Compound	System	Theory	Remark	Result
SiH<sub>2</sub>Cl<sub>2</sub>/α-Al<sub>2</sub>O<sub>3</sub>(0001) adsorption system, bare surface	adsorbed without dissociation, 0.73/nm²	ωB97M-V//r2SCAN+rVV10	not checked against measurements; at best metastable, as a reacted form is lower in r2SCAN+rVV10	ΔE<sub>ads</sub> (negative means binding) -0.94 eV
bare m-HfO<sub>2</sub>(-111) with adsorbed WCl<sub>5</sub>	adsorbed without dissociation, 0.76/nm²	ωB97M-V//r2SCAN+rVV10	not checked against measurements	ΔE<sub>ads</sub> (negative means binding) -3.99 eV
F(ads) on bare ZrN(100), atomic adsorption	0.73/nm² coverage	rev-vdW-DF2	the same calculation in r2SCAN+rVV10 missed its lab check	ΔE<sub>ads</sub> (negative means binding) -6.13 eV; adsorption energy with respect to 1/2 F<sub>2</sub>(g) -4.95 eV
NH3 adsorbed on Ru(0001) precovered with 2.0 tmm per nm²	1.02 nm² cell, tmm: trimethylenemethane	optB88-vdW//rev-vdW-DF2	the same calculation in rev-vdW-DF2 missed its lab check on clean surfaces	binding energy to the surface (negative if bound) -0.88 eV; change in adsorption energy relative to the clean surface (positive = weaker binding) 0.29 eV